According to r²SCAN, the Li8MgNi(111) surface (#129) has a γ_surf of 0.60 J m⁻².